Calculated properties

HSE06 on r2SCAN geometries run on amorphous In-Ga-O with In:Ga = 1:2, O atom (bonded to 3 Ga; 2.88 Å from the defect) at an O vacancy holding one H (charge -1; as H on metal; the missing O was bonded to 3 Ga; nearest metals Ga at 1.9 Å, Ga at 2.1 Å, Ga at 2.4 Å, Ga at 2.7 Å and Ga at 3.4 Å) (remark: such values missed their lab check; a learned potential made the glass; it may ionize in a larger cell; metals trap two of the electrons, and in HSE06 such forms are almost never as stable as charge +1) finished: ¹⁷O quadrupole coupling C_Q (eQV_zz/h) = 5.76 MHz
HSE06 on r2SCAN geometries run on amorphous In-Ga-O with In:Ga = 2:1, O atom (bonded to 2 In and 1 Ga; 3.36 Å from the defect) at an O vacancy holding two H (charge 0; as two H on metals; the missing O was bonded to 2 In and 1 Ga; nearest metals Ga at 1.9 Å, In at 2.0 Å, In at 2.1 Å, In at 3.4 Å and In at 3.8 Å) (remark: such values missed their lab check; a learned potential made the glass; the structure isn't a minimum in HSE06; includes a lasting rearrangement of the glass) finished: ¹⁷O quadrupole coupling C_Q (eQV_zz/h) = 4.86 MHz
LAK on r2SCAN geometries run on amorphous multicomponent oxide with In, Ga and Zn cations in a mole ratio of 3:2:1, O atom (bonded to 3 Ga; to 1 In and 2 Ga without the defect; 1.60 Å from the defect) at interstitial H (charge -1; as a hydroxyl; nearest metals Ga at 2.4 Å, In at 2.7 Å, Ga at 2.8 Å, Ga at 3.0 Å and Ga at 3.0 Å) (remark: such values missed their lab check; a learned potential made the glass; metals trap two of the electrons, and in HSE06 such forms are almost never as stable as charge +1) finished: ¹⁷O quadrupole coupling C_Q (eQV_zz/h) = -3.04 MHz
HSE06 on r2SCAN geometries run on amorphous multicomponent oxide with In, Ga and Zn cations in a mole ratio of 10:1:1, O atom (bonded to 3 In and 1 Ga; 3.84 Å from the defect) at an O vacancy (charge 0; the missing O was bonded to 2 Ga and 1 Zn; nearest metals Ga at 1.5 Å, Ga at 1.7 Å, Zn at 2.1 Å, Ga at 3.2 Å and In at 3.5 Å) (remark: such values missed their lab check; a learned potential made the glass; it may ionize in a larger cell; the sign means little, as η is near 1) finished: ¹⁷O quadrupole coupling C_Q (eQV_zz/h) = -2.57 MHz
LAK on r2SCAN geometries run on amorphous In-Zn-O with In:Zn = 2:1, O atom (bonded to 4 In; 2.75 Å from the defect) at interstitial H (charge -1; as H on metal; nearest metals In at 1.9 Å, In at 2.0 Å, In at 2.2 Å, In at 3.0 Å and Zn at 3.3 Å) (remark: such values missed their lab check; a learned potential made the glass; usually not the lowest form at this charge; includes a lasting rearrangement of the glass) finished: ¹⁷O quadrupole coupling C_Q (eQV_zz/h) = 1.75 MHz
LAK on r2SCAN geometries run on amorphous Ga-Zn oxide (Ga:Zn = 5:1), O atom (bonded to 3 Ga; 3.53 Å from the defect) at interstitial H (charge +1; as a hydroxyl; nearest metals Ga at 2.3 Å, Ga at 2.4 Å, Ga at 2.7 Å, Ga at 2.9 Å and Ga at 3.1 Å) (remark: such values missed their lab check; a learned potential made the glass) finished: ¹⁷O quadrupole coupling C_Q (eQV_zz/h) = 4.92 MHz
HSE06 on r2SCAN geometries run on amorphous In-Ga-Zn oxide (In:Ga:Zn = 2:1:3), O atom (bonded to 4 Zn; 3.25 Å from the defect) at an O vacancy (charge 0; the missing O was bonded to 1 Ga and 3 Zn; nearest metals Ga at 1.6 Å, Zn at 1.7 Å, Zn at 1.9 Å, Zn at 2.4 Å and Zn at 3.4 Å) (remark: such values missed their lab check; a learned potential made the glass) finished: ¹⁷O quadrupole coupling C_Q (eQV_zz/h) = 3.68 MHz
DFT (r2SCAN) run on amorphous multicomponent oxide with In, Ga and Zn cations in a mole ratio of 1:4:1, O atom (bonded to 1 In, 1 Ga and 1 Zn; 3.66 Å from the defect) at an O vacancy (charge +2; the missing O was bonded to 1 Ga and 2 Zn; nearest metals Ga at 2.2 Å, Zn at 2.4 Å, Zn at 2.6 Å, Ga at 3.2 Å and Ga at 3.5 Å) (remark: such values missed their lab check; a learned potential made the glass; includes a lasting rearrangement of the glass) finished: ¹⁷O quadrupole coupling C_Q (eQV_zz/h) = 5.25 MHz, quadrupolar asymmetry = 0.61
LAK on r2SCAN geometries run on amorphous Ga-Zn-O with Ga:Zn = 2:1, O atom (bonded to 3 Ga; to 3 Ga and 1 Zn without the defect; 2.96 Å from the defect) at interstitial H (charge +1; as a hydroxyl; nearest metals Ga at 2.3 Å, Ga at 2.4 Å, Ga at 2.6 Å, Ga at 3.3 Å and Ga at 3.3 Å) (remark: such values missed their lab check; a learned potential made the glass) finished: ¹⁷O quadrupole coupling C_Q (eQV_zz/h) = 5.02 MHz
HSE06 on r2SCAN geometries run on Ga2O3 in the amorphous state, O atom (bonded to 3 Ga; 3.01 Å from the defect) at an O vacancy holding one H (charge -1; as H on metal; the missing O was bonded to 3 Ga; nearest metals Ga at 1.4 Å, Ga at 1.7 Å, Ga at 2.1 Å, Ga at 3.1 Å and Ga at 3.5 Å) (remark: such values missed their lab check; a learned potential made the glass; metals trap two of the electrons) finished: ¹⁷O quadrupole coupling C_Q (eQV_zz/h) = 4.36 MHz
HSE06 on r2SCAN geometries run on amorphous In-Zn oxide (In:Zn = 5:1), O atom (of a hydroxyl; neighbours In at 2.24 Å (which has 6 O), In at 2.37 Å (6 O), In at 2.46 Å (6 O); H at 0.971 Å; 0.97 Å from the defect) at interstitial H (charge +1; as a hydroxyl; nearest metals In at 2.7 Å, Zn at 2.7 Å, In at 2.8 Å, In at 2.9 Å and In at 3.2 Å) (remark: such values missed their lab check; a learned potential made the glass; includes a lasting rearrangement of the glass) finished: ¹⁷O quadrupole coupling C_Q (eQV_zz/h) = -6.73 MHz, quadrupolar asymmetry = 0.32
HSE06 on r2SCAN geometries run on amorphous multicomponent oxide with In, Ga and Zn cations in a mole ratio of 5:1:6, O atom (neighbours Zn at 1.89 Å (which has 4 O), Ga at 1.95 Å (5 O), In at 2.14 Å (5 O); 2.35 Å from the defect) at interstitial H (charge -1; as H on metal; nearest metals Zn at 1.6 Å, In at 2.0 Å, Zn at 2.4 Å, Zn at 2.6 Å and Zn at 3.2 Å) (remark: such values missed their lab check; a learned potential made the glass; usually not the lowest form at this charge; includes a lasting rearrangement of the glass) finished: ¹⁷O quadrupole coupling C_Q (eQV_zz/h) = 4.18 MHz, quadrupolar asymmetry = 0.62
LAK on r2SCAN geometries run on amorphous In-Zn-O with In:Zn = 1:3, O atom (bonded to 1 In and 3 Zn; to 1 In and 4 Zn without the defect; 3.05 Å from the defect) at an O vacancy holding one H (charge +1; as H on metal; the missing O was bonded to 1 In and 3 Zn; nearest metals In at 1.8 Å, Zn at 2.1 Å, Zn at 2.2 Å, Zn at 2.2 Å and In at 3.3 Å) (remark: such values missed their lab check; a learned potential made the glass) finished: ¹⁷O quadrupole coupling C_Q (eQV_zz/h) = 2.84 MHz
LAK on r2SCAN geometries run on amorphous multicomponent oxide with In, Ga and Zn cations in a mole ratio of 3:1:2, O atom (bonded to 3 In and 1 Zn; 3.54 Å from the defect) at interstitial H (charge +1; as a hydroxyl; nearest metals In at 2.5 Å, Ga at 2.5 Å, In at 2.6 Å, In at 2.7 Å and Zn at 2.8 Å) (remark: such values missed their lab check; a learned potential made the glass) finished: ¹⁷O quadrupole coupling C_Q (eQV_zz/h) = -2.50 MHz
HSE06 on r2SCAN geometries run on amorphous In-Ga-Zn oxide (In:Ga:Zn = 3:1:1), O atom (bonded to 2 In and 2 Zn; 2.85 Å from the defect) at an O vacancy (charge 0; the missing O was bonded to 1 In and 2 Ga; nearest metals In at 1.5 Å, Ga at 1.6 Å, Ga at 2.4 Å, Zn at 2.7 Å and In at 3.4 Å) (remark: such values missed their lab check; a learned potential made the glass) finished: ¹⁷O quadrupole coupling C_Q (eQV_zz/h) = 2.94 MHz
LAK on r2SCAN geometries run on amorphous InGaZnO4 of low density (4.75 g/cm³), O atom (bonded to 2 In and 1 Zn; 3.19 Å from the defect) at interstitial H (charge -1; as a hydroxyl; nearest metals Zn at 2.6 Å, Zn at 2.7 Å, In at 3.0 Å, Ga at 3.5 Å and In at 3.8 Å) (remark: such values missed their lab check; a learned potential made the glass; the structure isn't a minimum in HSE06; metals trap two of the electrons, and in HSE06 such forms are almost never as stable as charge +1; includes a lasting rearrangement of the glass) finished: ¹⁷O quadrupole coupling C_Q (eQV_zz/h) = 4.49 MHz
HSE06 on r2SCAN geometries run on amorphous multicomponent oxide with In, Ga and Zn cations in a mole ratio of 2:3:1, O atom (bonded to 1 In, 1 Ga and 1 Zn; 3.23 Å from the defect) at interstitial H (charge -1; as a hydroxyl; nearest metals Ga at 2.5 Å, In at 2.7 Å, In at 2.8 Å, In at 3.0 Å and Ga at 3.0 Å) (remark: such values missed their lab check; a learned potential made the glass; it may ionize in a larger cell; metals trap two of the electrons, and in HSE06 such forms are almost never as stable as charge +1) finished: ¹⁷O quadrupole coupling C_Q (eQV_zz/h) = 4.41 MHz
LAK on r2SCAN geometries run on amorphous In-Ga-Zn oxide (In:Ga:Zn = 2:1:2), O atom (bonded to 2 Ga and 1 Zn; 3.81 Å from the defect) at an O vacancy holding one H (charge +1; as H on metal; the missing O was bonded to 2 In and 1 Zn; nearest metals In at 2.1 Å, Zn at 2.5 Å, Zn at 2.6 Å, In at 2.7 Å and Zn at 3.2 Å) (remark: such values missed their lab check; a learned potential made the glass; the sign means little, as η is near 1) finished: ¹⁷O quadrupole coupling C_Q (eQV_zz/h) = 4.62 MHz
DFT (r2SCAN) run on amorphous Ga-Zn oxide (Ga:Zn = 1:5), O atom (bonded to 1 Ga and 2 Zn; 3.09 Å from the defect) at an O vacancy (charge 0; the missing O was bonded to 1 Ga and 3 Zn; nearest metals Zn at 1.4 Å, Zn at 1.8 Å, Zn at 1.9 Å, Ga at 3.0 Å and Zn at 3.4 Å) (remark: such values missed their lab check; a learned potential made the glass; includes a lasting rearrangement of the glass) finished: ¹⁷O quadrupole coupling C_Q (eQV_zz/h) = -4.41 MHz, quadrupolar asymmetry = 0.86
LAK on r2SCAN geometries run on amorphous multicomponent oxide with In, Ga and Zn cations in a mole ratio of 1:2:1, O atom (bonded to 1 In, 1 Ga and 1 Zn; 2.20 Å from the defect) at interstitial H (charge +1; as a hydroxyl; nearest metals Ga at 2.5 Å, Ga at 2.5 Å, Zn at 2.9 Å, In at 3.0 Å and In at 4.0 Å) (remark: such values missed their lab check; a learned potential made the glass; includes a lasting rearrangement of the glass) finished: ¹⁷O quadrupole coupling C_Q (eQV_zz/h) = 4.26 MHz
LAK on r2SCAN geometries run on amorphous In-Ga-O with In:Ga = 3:1, O atom (bonded to 2 In and 1 Ga; 3.95 Å from the defect) at an O vacancy (charge 0; the missing O was bonded to 3 In; nearest metals In at 1.6 Å, In at 1.8 Å, In at 2.3 Å, Ga at 3.6 Å and In at 3.8 Å) (remark: such values missed their lab check; a learned potential made the glass) finished: ¹⁷O quadrupole coupling C_Q (eQV_zz/h) = 5.17 MHz
r2SCAN with semicore states run on amorphous In-Ga-O with In:Ga = 1:5, O atom (bonded to 3 Ga at 1.87 to 1.96 Å), defect-free, melt-quenched sample 6 (remark: such values missed their lab check; a learned potential made the glass) finished: ¹⁷O quadrupole coupling C_Q (eQV_zz/h) = 4.97 MHz
DFT (r2SCAN) run on amorphous Ga-Zn-O with Ga:Zn = 1:2, O atom (bonded to 2 Ga and 1 Zn; 2.80 Å from the defect) at an O vacancy (charge 0; the missing O was bonded to 3 Ga and 1 Zn; nearest metals Ga at 1.6 Å, Ga at 1.7 Å, Ga at 2.1 Å, Zn at 2.4 Å and Ga at 3.1 Å) (remark: such values missed their lab check; a learned potential made the glass) finished: ¹⁷O quadrupole coupling C_Q (eQV_zz/h) = 4.92 MHz, quadrupolar asymmetry = 0.40
DFT (r2SCAN) run on amorphous In-Zn-O with In:Zn = 1:2, O atom (neighbours Zn at 1.87 Å (which has 4 O), Zn at 2.05 Å (4 O), In at 2.12 Å (6 O), In at 2.13 Å (6 O); 3.88 Å from the defect) at an O vacancy holding one H (charge +1; as H on metal; the missing O was bonded to 5 Zn; nearest metals Zn at 1.9 Å, Zn at 2.0 Å, Zn at 2.1 Å, Zn at 2.4 Å and Zn at 2.5 Å) (remark: such values missed their lab check; a learned potential made the glass) finished: ¹⁷O quadrupole coupling C_Q (eQV_zz/h) = -1.27 MHz, quadrupolar asymmetry = 0.59